| Formula | Case | Theory | Remark | Result |
|---|---|---|---|---|
| Mo(NH)Br3* → MoNBr3* + H* on the Mo/N-terminated β-Mo2N(001) surface | - | RPBE//rev-vdW-DF2 | the program warned about an electronic state | activation barrier from the adsorbed reactant 1.01 eV |
| CH3CH2CH2C* → CH3CH2CHC* + H* on the Al-terminated θ-CuAl2(001) surface | - | RPBE//rev-vdW-DF2 | the surface itself rearranges | activation barrier from the adsorbed reactant 1.25 eV |
| CHCHC* → CCHC* + H* on Rh(111) precovered with 4.0 N/nm² | simulation cell of 1.01 nm² in the surface plane | optB88-vdW//rev-vdW-DF2 | the same calculation in rev-vdW-DF2 missed its lab check on clean surfaces' barriers; the layer rearranges into a higher form than its reference, and a lower one may exist | activation barrier from the adsorbed reactant 0.97 eV; reverse activation barrier from the separately adsorbed products 0.38 eV; energy of the transition state less that on the clean surface, both relative to the gas 0.50 eV |
| bond scission of adsorbed CHC that gives C2* and H* on copper (111) | - | rev-vdW-DF2 | this method missed its lab check | activation barrier from the adsorbed reactant 1.45 eV |
| bond scission of adsorbed CH3CO that gives CH2CO* and H* on iridium (211) | - | optB88-vdW//rev-vdW-DF2 | the same calculation in rev-vdW-DF2 missed its lab check | activation barrier from the adsorbed reactant 1.11 eV |
| loss of one I atom from adsorbed AlClI2 to the Al/Co-terminated CoAl(110) surface, leaving AlClI* and I* | - | r2SCAN+rVV10//rev-vdW-DF2 | the same calculation in rev-vdW-DF2 missed its lab check; an adsorbate has partly split; the slab's lower magnetic state isn't used | activation barrier from the adsorbed reactant 0.21 eV |
| reaction Ru(acac)3* → Ru(acac)2* + acac* on Ru(0001) precovered with 1.3 acac per nm² | 1.59 nm² cell, acac: acetylacetonate | optB88-vdW//rev-vdW-DF2 | the same calculation in rev-vdW-DF2 missed its lab check on clean surfaces' barriers; the barrier may be too high, as the path starts above the reactants' lowest state; DFT didn't follow the whole path | activation barrier from the adsorbed reactant 0.62 eV |
| surface reaction CH2CC_ads → CH2_ads + C2_ads over Mo(111) | - | rev-vdW-DF2 | this method missed its lab check | activation barrier from the adsorbed reactant 0.85 eV |
| CCCC(a) → CCC(a) + C(a), CoSi(100), Co/Si termination | - | optB88-vdW//rev-vdW-DF2 | the same calculation in rev-vdW-DF2 missed its lab check; the surface itself rearranges | activation barrier from the adsorbed reactant 1.02 eV |
| SiICH3(ads) → CH3(ads) + SiI(ads) on hexagonal MoSi2(10-11) (Si termination) | - | rev-vdW-DF2 | this method missed its lab check | activation barrier from the adsorbed reactant 1.27 eV |
| breakdown of CH3C already adsorbed on nickel (111) into CH3* and adsorbed C | - | RPBE//rev-vdW-DF2 | - | activation barrier from the adsorbed reactant 2.12 eV |
| reaction cyclo[C(CHCH)CCCHCH]* → cyclo[C(CH)CCCHCH]* + CH* on Si-terminated NiSi2(111) | - | rev-vdW-DF2 | this method missed its lab check; the surface itself rearranges | activation barrier from the adsorbed reactant 1.77 eV |
| the reaction CO* → C* + O* on W(110) | - | optB88-vdW//rev-vdW-DF2 | the same calculation in rev-vdW-DF2 missed its lab check | activation barrier from the adsorbed reactant 0.63 eV; energy of the transition state relative to the gas-phase reactant -1.31 eV |
| the reaction Al(C2H5)3Cl* → Al(C2H5)2Cl* + C2H5* on Al-terminated Al3Ti(110) | - | r2SCAN+rVV10//rev-vdW-DF2 | the same calculation in rev-vdW-DF2 missed its lab check; an earlier saddle may be higher; only an estimate, as no saddle converged; further bonds break past the saddle | activation barrier from the adsorbed reactant 0.33 eV |
| CH* → C* + H* on Al/Ni-terminated NiAl(110) | - | r2SCAN+rVV10//rev-vdW-DF2 | the same calculation in rev-vdW-DF2 missed its lab check | activation barrier from the adsorbed reactant 1.10 eV |
| Ta(NH3)Br3* → Ta(NH3)Br2* + Br* on the N-terminated ε-TaN(10-11) surface | - | r2SCAN+rVV10//rev-vdW-DF2 | the same calculation in rev-vdW-DF2 missed its lab check | activation barrier from the adsorbed reactant 0.20 eV |
| SiI2OCH(CH2N(CH3)2)(CH3)* → dmap* + SiI2* on Ni-terminated δ-Ni2Si(100) (b < a < c) | dmap: 1-dimethylamino-2-propoxide | r2SCAN+rVV10//rev-vdW-DF2 | the same calculation in rev-vdW-DF2 missed its lab check; a lower path, on which other bonds change too, may exist | activation barrier from the adsorbed reactant 1.43 eV |
| F atom transfer from adsorbed SiH2F2 to the Si-terminated TaSi2(10-12) surface, leaving SiH2F* | - | optB88-vdW//rev-vdW-DF2 | the same calculation in rev-vdW-DF2 missed its lab check | activation barrier from the adsorbed reactant 0.63 eV; energy of the transition state relative to the gas-phase reactant -0.04 eV |
| the reaction SiH2I* → SiHI* + H* on Si-terminated C49-TiSi2(021) (axes a < c < b) | - | r2SCAN+rVV10//rev-vdW-DF2 | the same calculation in rev-vdW-DF2 missed its lab check | activation barrier from the adsorbed reactant 0.42 eV |
| the reaction AlH(CH3)* → AlH* + CH3* on Al-terminated Al3Ta(110) | - | RPBE//rev-vdW-DF2 | - | activation barrier from the adsorbed reactant 0.90 eV |
| the reaction Al(CH3)F* → Al(CH3)* + F* on Al-terminated RuAl(100) | - | RPBE//rev-vdW-DF2 | - | activation barrier from the adsorbed reactant 0.91 eV |
| reaction Ru(dmbd)(CO)3* → Ru(CO)3* + dmbd* on Ru/Si-terminated CsCl-type RuSi(110) | dmbd: 2,3-dimethylbutadiene | rev-vdW-DF2 | this method missed its lab check; the path may rise further; only an estimate, as no saddle converged | activation barrier from the adsorbed reactant 0.61 eV; energy of the transition state relative to the gas-phase reactant -0.19 eV |
| the reaction Ti(CH3CH(CH2)CH3)(CH3)Cl2* → Ti(CH3C(CH2)CH3)(CH3)Cl2* + H* on Al-terminated γ-TiAl(110) | - | rev-vdW-DF2 | this method missed its lab check; further bonds break past the saddle | activation barrier from the adsorbed reactant 0.88 eV |
| surface decomposition of (CH3)3CNH* to (CH3)3CN* + H* on the Si termination of tetragonal-phase WSi2(112) | - | rev-vdW-DF2 | this method missed its lab check | activation barrier from the adsorbed reactant 1.48 eV |